Calculated properties

NaPdSe (P4/nmm)
functional: DFT-r2SCAN
total magnetic moment per atom: 0.00 μ_B/atom

tetragonal potassium chloroplatinite (P4/mmm)
functional: DFT-r2SCAN
total magnetic moment per atom: 0.00 μ_B/atom

tetragonal Hf$_2$PdH$_2$ (I4/mmm)
functional: DFT-PBEsol
total magnetic moment per atom: 0.00 μ_B/atom

C1b MgAgAs
functional: DFT-HSE06
total magnetic moment per atom: 0.00 μ_B/atom

hexagonal Pt$_2$HgPb$_3$ (P-6m2)
functional: DFT-PBE
total magnetic moment per atom: 0.00 μ_B/atom

hexagonal Mo$_2$Ga$_2$C (P6$_3$/mmc)
functional: DFT-r2SCAN
total magnetic moment per atom: 0.00 μ_B/atom

Na8Pd3As (R-3m)
functional: DFT-r2SCAN
total magnetic moment per atom: 0.00 μ_B/atom

cubic CaTl$_2$Bi (Fm-3m)
functional: DFT-PBEsol
total magnetic moment per atom: 0.00 μ_B/atom

orthorhombic CuPt$_3$O$_4$ (Pmmm)
functional: DFT-r2SCAN
total magnetic moment per atom: 0.10 μ_B/atom

defect chalcopyrite ZnGa2Se4 (I-4)
functional: DFT-r2SCAN
total magnetic moment per atom: 0.00 μ_B/atom

tetragonal K$_2$MgSnTe$_4$ (I-42m)
functional: r2SCAN+rVV10
total magnetic moment per atom: 0.00 μ_B/atom

Tc2Pd4N (R-3m)
functional: DFT-r2SCAN
total magnetic moment per atom: 0.00 μ_B/atom

orthorhombic NH$_4$Cl$_3$ (Pnma)
functional: optB86b-vdW
total magnetic moment per atom: 0.00 μ_B/atom

triclinic NbO$_2$Br$_2$ (P-1)
functional: r2SCAN+rVV10
total magnetic moment per atom: 0.00 μ_B/atom

Tl2PbOsO6 (R-3)
functional: DFT-r2SCAN
total magnetic moment per atom: 0.00 μ_B/atom

tetragonal barium copper sulfide fluoride (P4/nmm)
functional: r2SCAN+rVV10
total magnetic moment per atom: 0.00 μ_B/atom